Computed values

At the PET-OMAD-S (machine-learned potential) level, Ti2Ta4N3 (Cm) shows a lowest zone-center optical phonon frequency (negative if imaginary) of 114.5 cm^-1.